First-principles data

Q: What does r²SCAN give for Ca substituting for Ti (Ca$_{\mathrm{Ti}}$) in titanium nitride Ti$_2$N in P4$_2$/mnm, no. 136 (remark: not checked against measurements)?
A: The Ca impurity formation energy, referenced to bulk Ca and bulk Ti is 3.04 eV.

Q: What does r²SCAN give for Ga on Al's site next to Si on Al's site in wurtzite AlN in P63mc (in its lowest form at each charge) (remark: not checked against measurements)?
A: The relaxation volume ΔV$_{rel}$ of the -1 charge state, Fermi energy at the valence band edge is 6.2 Å3, the ΔV$_{rel}$ (q = -1, E$_F$ = E$_C$) is -0.6 Å3, the dΔE_f/dε for (001) in-plane biaxial strain (positive in tension), q = -1, ε$_F$ = 0 at the VBM is -130 meV/%, the dE_f/dε for uniaxial stress ∥ [100] (ε > 0 in tension, q = -1, E$_F$ = E$_{VBM}$, min. over orientations) is -50 meV/% and the max. dE_f/dε over orientations (uniaxial stress ∥ [100], tensile ε > 0, q = -1, E$_F$ = E$_{VBM}$) is -39 meV/%.

Task: estimate the r²SCAN result for Co in an interstitial position (Co$_{\mathrm{i}}$) in gallium phosphide GaP (in the lowest form on its migration path) (remark: a rival form or path lies close; not checked against measurements).
Answer: diagonal component of the isotropic elastic dipole tensor, P$_{11}$ = P$_{22}$ = P$_{33}$ (charge state +1, E$_F$ at VBM, positive for lattice expansion) 3.4 eV

Q: What does HSE give for Al substituting for Ti (Al$_{\mathrm{Ti}}$) in rutile TiO$_2$ in P4$_2$/mnm, no. 136 (net spin 2 μB at charge +1 and 1 μB at charge 0) (remark: depends on the cell's size)?
A: The offset ΔQ of the potential energy curve minima for charge states +1 and 0 is 4.21 amu^½ Å and the largest single-atom relaxation between charge states +1 and 0 is 0.25 Å.

Task: estimate the r2SCAN+rVV10 with HSE06 band edges result for Rh substituting for Mo (Rh$_{\mathrm{Mo}}$) in 2H-MoTe$_2$.
Answer: ZPL of the conduction-band-to-defect transition (initial charge state +1) 0.68 eV, relaxation energy for electron capture in charge state +1 0.07 eV and PL band width W(300 K) for electron capture by the +1 state 0.14 eV

Q: What does r²SCAN give for a Ca monovacancy complexed with a native F interstitial (V$_{\mathrm{Ca}}$–F$_{\mathrm{i}}$) in α-CaF$_2$ (in its lowest form at each charge) (remark: the supercell may bias an open shell's anisotropy; not checked against measurements)?
A: The dΔE_f/dε for (001) in-plane biaxial strain (positive in tension), q = -2, ε$_F$ = 0 at the VBM is -165 meV/%, the dE_f/dε for uniaxial stress ∥ [110] (ε > 0 in tension, q = -2, E$_F$ = E$_{VBM}$, min. over orientations) is -63 meV/% and the max. dE_f/dε over orientations (uniaxial stress ∥ [110], tensile ε > 0, q = -2, E$_F$ = E$_{VBM}$) is -24 meV/%.

Q: What does r²SCAN give for an O atom (bonded to 1 In and 2 Zn; 3.06 Å from the defect) at interstitial H (charge -1; as H on metal; nearest metals Ga at 1.6 Å, Zn at 1.8 Å, In at 2.5 Å, Zn at 2.7 Å and Ga at 3.1 Å) in a-In–Ga–Zn–O with cation ratio In:Ga:Zn = 4:1:1 (remark: such values missed their lab check; a learned potential made the glass; usually not the lowest form at this charge; includes a lasting rearrangement of the glass)?
A: The C_Q(¹⁷O) is 5.02 MHz and the asymmetry parameter of the nuclear quadrupole interaction is 0.28.

Q: What does r²SCAN give for F diffusion in bulk Ir (remark: this method missed its lab check)?
A: The activation enthalpy of diffusion, including any defect formation enthalpy is 2.94 eV.

Task: estimate the PBEsol at r2SCAN's lattice result for N substituting for O complexed with a La monovacancy (N$_{\mathrm{O}}$–V$_{\mathrm{La}}$) in A-type La$_2$O$_3$ (charge +2, at a 4-fold site of O, C1 symmetry, local vibrational mode: the highest of 3, mainly a stretch of O-N) (remark: its lab check passed, but had no case like this).
Answer: harmonic frequency 1322 cm-1

Q: What does HSE06 on r2SCAN+rVV10 geometries give for an unsupported (101) thin film of polar orthorhombic HfO$_2$ (space group Pmn21) with a thickness of 6 metal-atom layers (indexed on a 3.4 × 5.1 × 3.8 Å cell, with 1 H2O taken up on each face per 26 Å² cell, faces named by its polarization as cut) (remark: the same calculation in r2SCAN+rVV10 missed its lab check; the film left that phase as it relaxed, and what it became depends on the search; rough, as the bare film leaves this phase)?
A: The total-energy change on adsorption per H$_2$O added to the pristine slab (negative if stabilizing) is -1.367 eV.

Task: estimate the harmonic transition-state theory on rev-vdW-DF2 result for HCOOH* to HCO* + OH* conversion on an acac-precovered Rh(111) surface (1.3 acac per nm²) (1.57 nm² cell, acac: acetylacetonate) (remark: this method missed its lab check on clean surfaces' barriers; the barrier may be too high, as the path starts above the reactants' lowest state).
Answer: log10 k$_{fwd}$ (s⁻¹) at 200 °C 6.3, log10 k$_{fwd}$ (s⁻¹) at 300 °C 7.3, log10 k$_{fwd}$ (s⁻¹) at 400 °C 8.1 and lg(k$_{rev}$/s⁻¹) at 300 °C, site-normalised, unit coverages 6.8

Q: What does r²SCAN give for B in a substitutional position at the Σ5 (210)[001] symmetric tilt grain boundary of diamond-type Si (substituting for Si 0.8 Å from the boundary plane, charge -1, one solute atom per 0.99 nm²) (remark: not checked against measurements; no finite-size charge correction)?
A: The E$_{seg}$ relative to a substitutional site in bulk Si (negative if bound) is 0.01 eV.